Simulation summary

Formula; Space group; Case; Theory; Remark; Result
Lu2Ti2O5Se2; No. 139; -; r2SCAN meta-GGA; -; formation energy -3.05 eV per atom
zirconium dibromide; No. 2; -; HSE06 hybrid DFT; -; theoretical least direct gap 1.12 eV
Mn2FeAlC; No. 123; -; r2SCAN meta-GGA; -; "shear modulus 83 GPa; Young's modulus 206 GPa"
RhPt5Ge2; No. 11; -; r2SCAN meta-GGA; -; "shear modulus 51 GPa; Young's modulus 141 GPa"
SrPd2Bi2; No. 129; -; r2SCAN meta-GGA; -; volume 25.6 Å³ per atom
K3TaNb2O9; Cmm2; -; HSE06 hybrid DFT; -; formation energy -2.64 eV per atom
Pd3Al5; No. 166; -; r2SCAN meta-GGA; -; volume 16.4 Å³ per atom
CaY4AgAlBi; P4/mbm; -; r2SCAN meta-GGA; -; "density 5.53 g/cm³; energy above competing phases 30 meV/atom; cohesive energy 3.92 eV/atom; states at Fermi level 0.48 per eV per atom"
TaRh6In5; No. 65; -; r2SCAN meta-GGA; -; volume 16.4 Å³ per atom
In2Te2Se; Imm2; -; r²SCAN+rVV10; -; "shear modulus 14 GPa; Young's modulus 36 GPa"
Mo2Se3S; No. 160; -; r2SCAN meta-GGA; -; formation energy -0.81 eV per atom
MgHfGe3O9; No. 2; neutral O-site vacancy (V_O); r2SCAN meta-GGA; -; change of the net moment by a vacancy 0.00 μB
ScPt5Si(001) surface; No. 123; -; RPBE; -; adsorption energy of CO by RPBE -1.05 eV
BeSiP2; No. 122; compare: mixture; RPBE against the same mixture; -; energy in RPBE above the mixture of its competing phases -135 meV per atom
Ni4TlPb4Bi8(010) surface; No. 4; -; r2SCAN meta-GGA; -; adsorption energy of H by r2SCAN 0.44 eV
Si5O(AsO4)6; No. 148; -; r²SCAN+rVV10, averaged at 300 K; -; mean hole mass 5.11 mₑ
Hf26Nb2Mo4C19N13; No. 123; -; r2SCAN meta-GGA; -; "shear modulus 187 GPa; Young's modulus 452 GPa"
Sb3AsTe6; No. 11; -; HSE06 hybrid DFT; -; theoretical band gap 0.36 eV
CuGe(100) surface; No. 198; -; r2SCAN meta-GGA; perhaps lowered by a distortion; surface energy 0.20 J/m²
BeZnSi2As4(010) surface; No. 7; -; r2SCAN meta-GGA; -; surface energy 0.85 J/m²
MgBeSi2P4; No. 82; -; r2SCAN meta-GGA; -; "binding energy of a hydrogen-like donor 54.1 meV; orbital radius of a hydrogen-like donor 13.0 Å; static permittivity that screens a point charge 10.2"
TiMoTc2; No. 225; interstitial H atom (H_i); r2SCAN meta-GGA; -; "binding energy of one added H atom -0.55 eV; volume that one added H atom takes up 3.0 Å³; change of the cell's net moment with one H atom added 0.00 μB"
Hf2N3H2; R-3m; -; r²SCAN+D4; -; "shear modulus 67 GPa; Young's modulus 162 GPa"
Mg2ZnO3; No. 164; -; HSE06 hybrid DFT; or more; least vertical distance from the electrons' band to the next, near its edge, in HSE06 3 eV